First-principles data

Crystal; System; Method; Remark; Segregation energy from a substitutional site in bulk RhAl (negative if bound) (most stable site) [eV]
Cl substituting for Al at the Σ5 (310)[001] symmetric tilt grain boundary in CsCl-type RhAl; one solute atom per 0.84 nm²; PBEsol; "not checked against measurements; the solute relaxes over 1 Å off that site"; -1.91